[r2SCAN meta-GGA] Ga2CuIrLa (P4/nmm): electrons per atom (filled shells, La 5d) = 2.1, band centre from the Fermi level (filled shells, La 5d) = -2.67 eV, electrons per atom (filled shells, La 4f) = 0.2, band centre from the Fermi level (filled shells, La 4f) = -1.80 eV, electrons per atom (filled shells, Ir 5d) = 8.0, band centre from the Fermi level (filled shells, Ir 5d) = -2.66 eV
[r2SCAN meta-GGA] ZrWFe4 (F-43m): colour CIELAB (L*) = 82, colour CIELAB (a*) = -1, colour CIELAB (b*) = 1, colour CIELAB (C*) = 2
[r2SCAN meta-GGA] Ga2ZnTeS3 (P1): energy above hull = 31 meV/atom, cohesive energy = 3.37 eV/atom, density = 4.34 g/cm³, formation energy with spin-orbit coupling = -0.752 eV/atom
[r2SCAN meta-GGA] BaZn3(BO3)2F2 (P-3): electron effective mass = 0.46 electron masses
[r2SCAN meta-GGA] Zr3Hf (P63/mmc): nearest neighbours (Hf–Zr) = 3.17 Å
[r2SCAN meta-GGA] Al3Sr2Si (Pmm2): absorption of a small sphere in water (400 to 700 nm) = 12 μm²/μm³, absorption of a small sphere in water (700 to 1350 nm) = 6.4 μm²/μm³
[r2SCAN meta-GGA] MgCa2Si2 (P4/mbm): formation energy = -0.46 eV per atom
[r2SCAN meta-GGA] Ni3La2P4 (P-4m2): bulk modulus = 126 GPa